Simulation summary

With RPBE at r²SCAN's lattice, we obtain for a carbon dopant on a boron site in cubic boron nitride (charge +1, Td symmetry) a mean distance from C to 4 N neighbours (for the defect's C) of 1.508 Å.